First-principles data

* (110) half-Heusler ZrNiGe surface [F4̄3m, no. 216], 6.2 Å thin film: GGA-PBEsol work function 4.05 eV
* (0001) HgBi₂ surface [P3̄m1, no. 164], 10.7 Å thin film: LDA work function 4.31 eV
* (100) Ca₄Zn₃In surface [I4/mmm, no. 139], 7.8 Å thin film: r²SCAN work function 3.29 eV
* K₂NbCl₆ (potassium hexachloroniobate(IV)) [P3̄m1, no. 164], (0001) surface, 11.3 Å thin film: LDA work function 4.33 eV
* GdPdSb, (10-10) film, with a thickness of about 8 Å: GGA-PBEsol work function 4.47 eV
* (112̄0) Ba₂YS₃ surface [P3̄m1, no. 164], 12.5 Å thin film: LDA work function 1.83 eV
* ScPdAuAg [I-4m2], (100) surface, 8.0 Å film: r²SCAN+D3(BJ) work function 4.17 eV
* MgNiN [P4/mmm], (110) surface, 8.8 Å film: r²SCAN (remark: doubtful) work function 4.14 eV
* (100) Sc₅SiS₅ surface [C2/m, no. 12], 16.5 Å thin film: HSE06 work function 3.48 eV
* (100) AuSnBi₂ surface [Pmmn, no. 59], 3.9 Å thin film: PBEsol+D3(BJ) work function 4.24 eV
* (110) IrCoGe₂ surface [Fm3̄m, no. 225], 4.2 Å thin film: HSE06 work function 4.71 eV
* Ir5Co4 [I4/mmm], (110) surface, 11.0 Å film: SOGGA (remark: not the ground state; doubtful) work function 5.09 eV
* (110) Ta₃Mo₂Rh surface [P4/mmm, no. 123], 9.1 Å thin film: GGA-PBEsol work function 4.75 eV
* (101̄0) PtAl₄Si surface [R3̄m, no. 166], 3.7 Å thin film: GGA-PBEsol work function 4.56 eV
* Ir3Ni [P-6m2], (11-20) surface, 6.7 Å film: HSE06 work function 4.87 eV
* NbMo2Al8, (100) film, about 14 Å thick (on the ordered crystal's own axes): GGA-PBEsol work function 3.97 eV
* (100) CaMg₂Ir surface [Cmcm, no. 63], 10.6 Å thin film: HSE06 work function 3.35 eV
* (010) TiMo₃ surface [Immm, no. 71], 6.6 Å thin film: GGA-PBEsol work function 4.76 eV
* (101) V₃Cr₂Ru surface [P4/mmm, no. 123], 8.3 Å thin film: r²SCAN work function 3.84 eV
* (101̄0) D019 trititanium aluminide surface, 14.8 Å thin film: GGA-PBEsol work function 3.44 eV
* (010) ScCoP surface [Pnma, no. 62], 9.3 Å thin film: vdW-DF-cx work function 4.05 eV
* (100) Y₂ScAu surface [Imm2, no. 44], 7.1 Å thin film: PBEsol+SOC work function 3.19 eV
* (111) Ti₃Sb surface [Pm3̄m, no. 221], 7.1 Å thin film: LDA work function 4.29 eV
* MoAs (molybdenum monoarsenide) [P6̄m2, no. 187], (112̄0) surface, 5.0 Å thin film: r²SCAN work function 4.68 eV